Calculated properties

| Crystal | Case | Method | Remark | Result |
|---|---|---|---|---|
| the gas-phase ion-pair formation e⁻ + AlCl2(OiPr) → AlCl2⁻ + OiPr⁺ (rearranged) + e⁻ | - | ωB97M-V//ωB97X-D3(BJ) | not checked against measurements | thermochemical threshold Eth(0 K) 8.07 eV |
| reaction MoO(acac)2* → Mo(acac)2* + O* on Mo(110) | acac: acetylacetonate | harmonic transition-state theory on optB88-vdW//rev-vdW-DF2 | the same calculation in rev-vdW-DF2 missed its lab check on barriers | log10(k1/s⁻¹), forward step, T = 200 °C 4.1; log10(k1/s⁻¹), forward step, T = 300 °C 5.7; log10(k1/s⁻¹), forward step, T = 400 °C 6.8; log10(k_rev/s⁻¹) at 300 °C, per site at unit coverages -2.0 |